First-principles data

crystal  symmetry  theory  G_H [GPa]  Young's modulus (Voigt–Reuss–Hill average) [GPa]  elastic stiffness c11 [GPa]  elastic stiffness c12 [GPa]  elastic stiffness c13 [GPa]  elastic stiffness c33 [GPa]
ordered Sn0.5Si6.5C  No. 111  GFN1-xTB (tight binding)  46.21  120.7  148.2  81.24  81.13  146.7